| compound | space group | case | functional | remark | result | expt. |
|---|---|---|---|---|---|---|
| Ge2Al2Te5 | No. 164 | (0001)-plane biaxial strain: +2.4%, cell clamped out of plane | rev-vdW-DF2 | doubtful | average DOS within approximately ±0.2 eV of the Fermi level 0.097 states/eV per atom | - |
| hexagonal Laves phase NbCr2 | - | - | DFT (PBEsol) | - | average DOS within approximately ±0.4 eV of the Fermi level 1.080 states/eV per atom | - |
| face-centered cubic gold | - | - | DFT (r2SCAN) | - | average DOS within approximately ±0.2 eV of the Fermi level 0.271 states/eV per atom; average Fermi velocity 14.22 10⁵ m/s; isotropic shear modulus μ (Hill approximation) 18.85 GPa; Hill-averaged Young's modulus 54.35 GPa; elastic constant C11 171.0 GPa; elastic constant C12 148.6 GPa | shear modulus 28.5 GPa (fcc), Young's modulus 79 GPa (fcc, 293 K, annealed), C11 186 GPa (fcc), C12 157 GPa (single crystal, 298 K, adiabatic) |
| SiGe | P3m1 | -0.8% biaxial strain in the (0001) plane | PET-OMAD-S (machine-learned potential) | - | E_strained − E_unstrained 1.499 meV/atom; average in-plane stress (tensile positive) -1.431 GPa | - |
| PdAuSn8 | No. 21 | [010] axis strained uniaxially by -3% | DFT-LDA | - | average DOS within approximately ±0.2 eV of the Fermi level 0.362 states/eV per atom; E_strained − E_unstrained 4.968 meV/atom; uniaxial normal stress (compression negative) -2.310 GPa | - |
| Ho4Mn3B6 | No. 166 | - | DFT (PBE) | - | a 5.319 Å; c lattice constant 21.18 Å | - |
| SrFeNO2 | No. 123 | at 5 GPa | DFT (PBEsol) | - | a 3.887 Å; c lattice constant 3.527 Å; density 5.905 g/cc; nearest-neighbor distance averaged over all atoms 2.008 Å; shortest O–neighbor distance in the first coordination shell 1.943 Å; distance from oxygen to the furthest atom in its first coordination sphere 1.943 Å | - |
| Ba3Mg2CdB3O9F3 | R3 | - | SevenNet-0 (machine-learned potential) | without LO-TO splitting | highest-frequency Γ mode without LO–TO splitting 1241 cm^-1 | - |